1. GaP [P63mc], prismatic-plane stacking fault on (11-20), with a shift of 1/2[1-101], repeated every 31 Å: HSE06 on r2SCAN geometries (remark: not checked against measurements) calculated band gap narrowing 0.065 eV, valence band edge relative to the perfect crystal's 0.046 eV, conduction band edge relative to the perfect crystal's -0.019 eV, calculated band gap without the fault 2.176 eV
2. BN [F-43m], shifted antiphase boundary on (110), after sliding sideways from the ideal structure, repeated every 30 Å: r2SCAN (remark: not checked against measurements) calculated band gap narrowing 0.091 eV, valence band edge relative to the perfect crystal's 0.019 eV, conduction band edge relative to the perfect crystal's -0.073 eV
3. Si [Fd-3m], inclusion of four hexagonally stacked layers on (111), both faces together, repeated every 50 Å: HSE06 on r2SCAN geometries (remark: not checked against measurements; a shift away from the gap comes only from the repetition) calculated band gap narrowing 0.100 eV, valence band edge relative to the perfect crystal's 0.142 eV, conduction band edge relative to the perfect crystal's 0.041 eV
4. CdTe [F-43m], antiphase boundary with (110) as its boundary plane, after sliding sideways from the ideal structure, under 2% tensile biaxial strain in the plane, repeated every 30 Å: r2SCAN (remark: not checked against measurements) calculated band gap narrowing 0.550 eV, valence band edge relative to the perfect crystal's 0.458 eV, conduction band edge relative to the perfect crystal's -0.093 eV
5. ZnS [F-43m], intrinsic stacking fault on (111), repeated every 44 Å: r2SCAN (remark: not checked against measurements; a shift away from the gap comes only from the repetition) calculated band gap narrowing -0.007 eV, valence band edge relative to the perfect crystal's 0.004 eV, conduction band edge relative to the perfect crystal's 0.011 eV
6. Ge [Fd-3m], intrinsic stacking fault on (111), under 3% compressive strain along the plane's normal, counting the work against that constant stress, repeated every 45 Å: HSE06 on r2SCAN geometries (remark: not checked against measurements; a shift away from the gap comes only from the repetition) calculated band gap narrowing 0.098 eV, valence band edge relative to the perfect crystal's -0.029 eV, conduction band edge relative to the perfect crystal's -0.127 eV
7. GaAs [P63mc], prismatic-plane stacking fault on (11-20), with a shift of 1/2[1-101], repeated every 30 Å: HSE06 on r2SCAN geometries (remark: not checked against measurements; a shift away from the gap comes only from the repetition) calculated band gap narrowing 0.030 eV, valence band edge relative to the perfect crystal's 0.032 eV, conduction band edge relative to the perfect crystal's 0.002 eV
8. SiC [F-43m], antiphase boundary on (110), after sliding sideways from the ideal structure, repeated every 30 Å: HSE06 on r2SCAN geometries (remark: not checked against measurements; a shift away from the gap comes only from the repetition; not converged with the faults' spacing) calculated band gap narrowing 0.840 eV, valence band edge relative to the perfect crystal's 0.866 eV, conduction band edge relative to the perfect crystal's 0.025 eV
9. BAs [F-43m], (111) lamella of four hexagonal-stacked layers, both faces together, repeated every 53 Å: TASK on r2SCAN geometries (remark: not checked against measurements; a shift away from the gap comes only from the repetition) calculated band gap narrowing 0.067 eV, valence band edge relative to the perfect crystal's 0.106 eV, conduction band edge relative to the perfect crystal's 0.039 eV
10. InAs [F-43m], antiphase boundary with (110) as its boundary plane, after sliding sideways from the ideal structure, under 3% compressive strain along the plane's normal, counting the work against that constant stress, repeated every 30 Å: r2SCAN (remark: not checked against measurements; a shift away from the gap comes only from the repetition; the bands overlap) calculated band gap narrowing 0.105 eV, valence band edge relative to the perfect crystal's 0.231 eV, conduction band edge relative to the perfect crystal's 0.127 eV
11. BP [F-43m], antiphase boundary with (112) as its boundary plane, mean of two inequivalent boundaries, repeated every 30 Å: HSE06 on r2SCAN geometries (remark: not checked against measurements) calculated band gap narrowing 0.581 eV, valence band edge relative to the perfect crystal's 0.214 eV, conduction band edge relative to the perfect crystal's -0.367 eV, calculated band gap without the fault 1.959 eV
12. InSb [F-43m], coherent (111) twin boundary, a rotation twin, under 2% compressive biaxial strain in the plane, repeated every 34 Å: TASK on r2SCAN geometries (remark: not checked against measurements; a shift away from the gap comes only from the repetition) calculated band gap narrowing -0.003 eV, valence band edge relative to the perfect crystal's 0.005 eV, conduction band edge relative to the perfect crystal's 0.009 eV